First-principles data

clean Si(100)-p(2×2) buckled-dimer surface after addition of 3.4 Br atoms per nm², recoil ejection of SiBr from the surface, recoil group: whole SiBr, direction: outward normal, Si-Si bonds to surface: 3, depth of group's Si below highest atom: 2.08 Å, cell: 1.18 nm², temperature: 0 K / r²SCAN / mean Si-Si bond length between it and the surface before the kick: 2.38 Å / Si-Br bond length within the group before the kick: 2.23 Å / net charge of the group from Bader analysis before the impulse: -0.02 e